When a germanium dopant on a phosphorus site in GaBaP₂O₈ (P3̄) (1 out of 6) is calculated with HSE06, the density of states within about 0.4 eV of the Fermi level is 0.541 states/eV per atom. When a neutral Al vacancy in MnIr3Al2 (P4/mmm) (24-atom cell) is calculated with r2SCAN, the density of states within about 0.4 eV of the Fermi level is 0.478 states/eV per atom, the spin polarisation near the Fermi level is -4.83 %, the net spin moment of the cell is 0.391 μB and the largest spin moment on one atom is 3.831 μB.